Calculated properties

CeZrO2S2 (R3m), sheet, 1 layer by PBE+D3(BJ) -> cleavage energy 0.39 J/m2